Task: estimate the HSE06 hybrid DFT result for Pd migration by the interstitial mechanism in LiTaO3 (R3c) (rhombohedral, charge 0) (remark: In r2SCAN a form with the displaced host atom further from the guest, or the host further rearranged, lies up to 0.4 eV below the lowest compact form).
Answer: migration barrier (within the (0 0 1) plane) 0.50 eV

Task: estimate the r2SCAN+rVV10 with HSE06 band edges result for F substituting for Te in Cs2Te2 (Pbam, no. 55).
Answer: zero phonon line (electron capture at charge 0) 1.04 eV, relaxation energy (electron capture at charge 0) 0.43 eV, mean phonon energy (electron capture at charge 0) 9 meV, lower bound on the Huang Rhys factor (electron capture at charge 0) 50.0, classical barrier to nonradiative capture (electron capture at charge 0) 0.21 eV and emission peak if radiative (electron capture at charge 0) 0.61 eV